Computed values

Calculations on the model's only Si atom bonded to three O and one Si in the Si in a stack of Si4O5N2/Si(001) stack with PBEsol on HSE06 geometries (remark: atoms' shifts narrowly missed their lab check; one small model of the interface; the frozen core made Si's shifts 12% too large in test molecules) yield an initial-state Si 2p binding-energy shift (relative to the mean line inside the Si) of 0.66 eV. With PBEsol on HSE06 geometries, we obtain for the model's only Si atom bonded to three O and one H in the amorphous SiO2 in a stack of SiO2 on Si(111) (model 2) (remark: atoms' shifts narrowly missed their lab check; one small model of the interface; the frozen core made Si's shifts 12% too large in test molecules; includes this model's interface dipole) an initial-state Si 2p binding-energy shift (relative to the mean line inside the Si) of 0.77 eV. Calculations on the model's only Si atom bonded to three O and one N in the amorphous Si2N2O in a stack of Si2N2O/Si(001) stack with PBEsol on HSE06 geometries (remark: atoms' shifts narrowly missed their lab check; one small model of the interface; the frozen core made Si's shifts 12% too large in test molecules; includes this model's interface dipole) yield an initial-state Si 2p binding-energy shift (relative to the mean line inside the Si) of 1.16 eV. With PBEsol on HSE06 geometries, we obtain for the model's only Si atom bonded to one Ge, one H, one O and one Si in the Si0.5Ge0.5 in a stack of SiO2/Si0.5Ge0.5(001) strained to Si (remark: atoms' shifts narrowly missed their lab check; one small model of the interface; the alloy is an ordered stand-in; the frozen core made Si's shifts 12% too large in test molecules) an initial-state Si 2p binding-energy shift (relative to the mean line inside the Si0.5Ge0.5) of 0.19 eV. Calculations on the model's only Si atom bonded to three C and one H in the 4H-SiC in a stack of N-incorporated SiO2 on the polar surfaces of 4H-SiC with PBEsol on HSE06 geometries (remark: atoms' shifts narrowly missed their lab check; one small model of the interface; the frozen core made Si's shifts 12% too large in test molecules) yield an initial-state Si 2p binding-energy shift (relative to the mean line inside the 4H-SiC) of -0.26 eV. With PBEsol on HSE06 geometries, we obtain for the model's only Si atom bonded to five O in the amorphous SiO2 in a stack of o-phase HfO2(100) on an amorphous SiO2 layer (remark: atoms' shifts narrowly missed their lab check; one small model of the interface; the frozen core made Si's shifts 12% too large in test molecules) an initial-state Si 2p binding energy minus the mean value inside amorphous SiO2 of -0.13 eV.